Calculated properties

HSE06 gives tetragonal strontium gallium aluminum selenide (SrGaAlSe4) (space group No. 125) a theoretical bandgap of 2.76 eV.

r²SCAN predicts that Bi-2234 (Cu4Bi2Ca3Sr2O12) has a theoretical bandgap of 0.00 eV.

HSE06 predicts that monoclinic yttrium tin chloride (Y2SnCl8) (space group No. 12) has a theoretical bandgap of 3.46 eV.

HSE06 predicts that orthorhombic strontium indium selenide (SrIn2Se4) (space group No. 66) has a theoretical bandgap of 2.64 eV.

HSE06 gives trigonal sodium thallium cerium fluoride (NaTlCeF6) (space group No. 163) a theoretical bandgap of 3.41 eV.

r2SCAN+rVV10 gives Fr2PCl5 (space group I4mm) a theoretical bandgap of 3.21 eV.

HSE06 predicts that orthorhombic potassium silver niobium selenide (KAg2NbSe4) (space group No. 40) has a theoretical bandgap of 2.14 eV.

HSE06 predicts that monoclinic SrPd2Bi2 intermetallic (space group No. 12) has a theoretical bandgap of 0.00 eV. In experiments on SrPd2Bi2 (CaBe2Ge2 type, P4/nmm), the band gap is 0 eV (a metal, no gap).

r2SCAN+U predicts that monoclinic YTiP2O8 (space group No. 5) has a theoretical bandgap of 2.19 eV.

GW (G0W0 from r2SCAN) predicts that CaRh2O4 (space group Pnma) has a theoretical bandgap of 2.24 eV.

HSE06 predicts that LiNd4AuO8 (space group Cmmm) (remark: 4f levels left out) has a theoretical bandgap of 3.46 eV.

HSE06 predicts that Ba6Bi2NF (space group Fm-3m) has a theoretical bandgap of 0.00 eV.

r²SCAN predicts that tetragonal strontium bismuth oxide (SrBi2O4) (space group No. 80) has a theoretical bandgap of 2.82 eV.

r²SCAN predicts that trigonal bismuth aluminum iridium oxide (BiAlIrO6) (space group No. 163) has a theoretical bandgap of 0.10 eV.

HSE06 predicts that orthorhombic sodium nickel oxide (Na2NiO2) (space group No. 36) has a theoretical bandgap of 3.84 eV.

HSE06 predicts that wurtzite CdS (space group No. 186) has a theoretical bandgap of 2.23 eV. As measured, it has a band gap of 2.42 eV (wurtzite, at Γ).

HSE06 gives triclinic hafnium sulfide (Hf13S24) (space group No. 2) a theoretical bandgap of 0.00 eV.

r2SCAN+rVV10 predicts that monoclinic GaICl (space group No. 12) has a theoretical bandgap of 2.49 eV.

HSE06 gives hexagonal potassium sodium rhenium oxide (K3NaRe2O9) (space group No. 194) a theoretical bandgap of 3.44 eV.

HSE06 gives monoclinic scandium zirconium gallium nitride (Sc2Zr4Ga3N3) (space group No. 15) a theoretical bandgap of 0.00 eV.

HSE06 predicts that tetragonal palladium indium telluride (Pd9In2Te) (space group No. 123) has a theoretical bandgap of 0.00 eV.

HSE06 gives rhombohedral strontium thorium zirconium nitride (Sr4Th3ZrN8) (space group No. 166) a theoretical bandgap of 1.44 eV.

r²SCAN predicts that monoclinic potassium calcium mercury fluoride (K2CaHgF6) (space group No. 14) has a theoretical bandgap of 3.94 eV.

HSE06 gives rhombohedral platinum selenide (PtSe2) (space group No. 166) a theoretical bandgap of 0.43 eV. In the lab, PtSe2 (1T, P-3m1) shows a band gap of 0.62 eV (film, bilayer, scanning tunneling spectroscopy).